Calculated properties

* hexagonal DyCuSn (P63mc): r²SCAN, from the optical spectrum Drude plasma frequency 2.01 eV
* cubic Li3YIn4 (Im-3m): r²SCAN+rVV10, from the optical spectrum Drude plasma frequency 4.01 eV
* La3Ge7 (Cmmm): r²SCAN, from the optical spectrum Drude plasma frequency 3.79 eV
* orthorhombic Sr4NiZn3 (Pmm2): r²SCAN, from the optical spectrum Drude plasma frequency 3.53 eV
* tetragonal Ti4CO (I41md): r²SCAN, from the optical spectrum Drude plasma frequency 2.72 eV
* orthorhombic Ti3Au (Cmcm): r²SCAN, from the optical spectrum Drude plasma frequency 1.88 eV
* orthorhombic Zr3GeO (Cmcm): r²SCAN, from the optical spectrum Drude plasma frequency 3.01 eV
* tetragonal HoSe2 (P4/nmm): r²SCAN+rVV10, from the optical spectrum Drude plasma frequency 5.54 eV
* orthorhombic Tb2GeSi (Amm2): r²SCAN, from the optical spectrum Drude plasma frequency 3.77 eV
* tetragonal Sc4O (I41/amd): r²SCAN+rVV10, from the optical spectrum Drude plasma frequency 1.62 eV
* theta-Ni2Si (P63/mmc): r²SCAN, from the optical spectrum Drude plasma frequency 5.66 eV; vs measured: Ni2Si (Pnma): plasma energy = 2.4 eV (optical)
* tetragonal LaCoSiN (P4/nmm): r²SCAN, from the optical spectrum Drude plasma frequency 3.41 eV
* cubic WFe22B6 (F-43m): r²SCAN, from the optical spectrum Drude plasma frequency 2.74 eV
* rhombohedral La4Te3S (R-3m), wavelength: 633, thickness: 10: r²SCAN, from the optical spectrum Drude plasma frequency 3.11 eV
* tetragonal Sc2TiN3 (I4/mmm): r²SCAN, from the optical spectrum Drude plasma frequency 4.99 eV
* Pt4Si (P4/nmm): r²SCAN+rVV10, from the optical spectrum Drude plasma frequency 5.54 eV
* monoclinic La3P2Te (C2/m): r²SCAN, from the optical spectrum Drude plasma frequency 3.34 eV
* tetragonal Ta3Se (P4/nmm), wavelength: 633, thickness: 10: r²SCAN, from the optical spectrum Drude plasma frequency 3.94 eV
* monoclinic Fe2Co2Al7 (C2/m): r²SCAN, from the optical spectrum Drude plasma frequency 3.47 eV
* orthorhombic CrIrO4 (Cmmm), wavelength: 633, thickness: 10: r²SCAN, from the optical spectrum Drude plasma frequency 2.41 eV
* hexagonal Nb2AuAl3 (P63/mmc): r²SCAN, from the optical spectrum Drude plasma frequency 2.52 eV
* hexagonal TiMnSn4 (P6222): r²SCAN, from the optical spectrum Drude plasma frequency 3.19 eV
* FeB4 (Pnnm): r²SCAN, from the optical spectrum Drude plasma frequency 2.99 eV
* Fe5Al4Si (C2/m), wavelength: 633, thickness: 10: r²SCAN, from the optical spectrum Drude plasma frequency 3.30 eV